formula & symmetry & functional & reflectance (λ = 450 nm) [%] & reflectance (λ = 550 nm) [%] & reflectance (λ = 633 nm) [%] & reflectance (λ = 650 nm) [%] \\
\hline
ScTi3Ni4 & R-3m & r²SCAN & 47 & 44 & 44 & 46 \\
La2Pt4Zn3Sn & P-4m2 & r²SCAN & 47 & 51 & 54 & 55 \\
LaCuAg & C2/m & r²SCAN & 44 & 53 & 58 & 58 \\
FeNiAl2 & P4/mmm & r²SCAN & 40 & 53 & 54 & 54 \\
Zr3Ni4 & R-3 & r²SCAN & 52 & 53 & 52 & 53 \\
YMgPd4Ga2 & P4/mmm & r²SCAN & 39 & 46 & 47 & 50 \\
CaIr4In2Sn4 & I-42m & r²SCAN & 52 & 48 & 45 & 45 \\
YRhAl11 & C2/m & r²SCAN & 70 & 72 & 74 & 75 \\
Zr2NiSi & Amm2 & r²SCAN & 44 & 51 & 58 & 58 \\
V4Mo3Cr2 & C2/m & r²SCAN & 58 & 61 & 60 & 60 \\
AuAl & Pnma & r²SCAN & 64 & 62 & 66 & 67 \\
Sc8ZrN6 & R-3 & r²SCAN & 35 & 44 & 51 & 52 \\